{"compound": "V3P", "space_group": "I-4", "method": "r2SCAN", "E_f [eV/atom]": -0.72}